Simulation summary

## Na3RhF6 (P2_1/c)
DFT-r2SCAN results
magnetic moment per atom: 0.00 μB per atom

## WBeB2 (Pnma)
DFT-r2SCAN results
magnetic moment per atom: 0.00 μB per atom

## half-Heusler TbPtSb
DFT-PBE results
remark: 4f moments left out
magnetic moment per atom: 0.00 μB per atom

## half-Heusler HfNiSn (F-43m)
DFT-r2SCAN results
magnetic moment per atom: 0.00 μB per atom

## Na4Fe5O10 (C2/m)
r²SCAN+U results
remark: the magnetic order is undecided
magnetic moment per atom: 0.21 μB per atom

## Cs2CuAuBr6 (P4_2/mnm)
r²SCAN+rVV10 results
magnetic moment per atom: 0.00 μB per atom

## stannite-type CuZn2GaS4
DFT-r2SCAN results
magnetic moment per atom: 0.00 μB per atom

## LiSbSe2 (P-3m1)
DFT-r2SCAN results
magnetic moment per atom: 0.00 μB per atom

## MnVSe2 (P4/mmm)
DFT-r2SCAN results
magnetic moment per atom: 0.00 μB per atom

## NaYO2 (R3m)
DFT-HSE06 results
magnetic moment per atom: 0.00 μB per atom

## YFeB4 (Pbam)
DFT-r2SCAN results
remark: the magnetic order is undecided
magnetic moment per atom: 0.24 μB per atom

## RbH2SBr (Pmma)
r²SCAN+rVV10 results
magnetic moment per atom: 0.00 μB per atom

## GdScBe2Si2 (P-3m1)
DFT-r2SCAN results
magnetic moment per atom: 1.27 μB per atom

## VCoGa8 (P4/nmm)
DFT-r2SCAN results
magnetic moment per atom: 0.00 μB per atom

## CoZn2Al2 (I4/mmm)
DFT-r2SCAN results
remark: the magnetic order is undecided
magnetic moment per atom: 0.08 μB per atom

## HfWOs (Cmmm)
DFT-PBE results
magnetic moment per atom: 0.00 μB per atom